First-principles data

Formula & System & Method & Remark & Result \\
\hline
clean W(110) & reaction Mo(cht)(CO)3 → C10H7MoO3* + H* (by C-H scission; Mo(cht)(CO)3 = tricarbonyl(cycloheptatriene)molybdenum) at a full inhibitor layer of 3-hexyne (bound by hexyne → C6H9* + ½ H2; 3.4 per nm²), 1.48 nm² of surface per supercell & r2SCAN+rVV10 & - & Bader charge of the reacting C atom at the transition state -0.31 e; Bader charge of the reacting H atom at the transition state -0.16 e \\
clean Ru(0001) & reaction Ru(dmbd)(CO)3 → Ru(dmbd)(CO)2* + CO* (Ru(dmbd)(CO)3 = tricarbonyl(2,3-dimethylbutadiene)ruthenium) at a full inhibitor layer of butanal (bound by butanal → C4H7O* + ½ H2; 3.8 per nm²), less one molecule per cell,, 1.57 nm² of surface per supercell & r2SCAN+rVV10 & an unconfirmed saddle; the inhibitors move aside, over an unknown barrier & Bader charge of the reacting C atom at the transition state 0.47 e \\
clean Cu(111) & reaction CHO2* → H* + CO2 at a full inhibitor layer of HCOOH (bound by HCOOH → CHO2* + ½ H2; 6.7 per nm²), 1.48 nm² of surface per supercell & r2SCAN+rVV10 & other bonds change too & Bader charge of the reacting C atom at the transition state 2.05 e; Bader charge of the reacting H atom at the transition state -0.22 e \\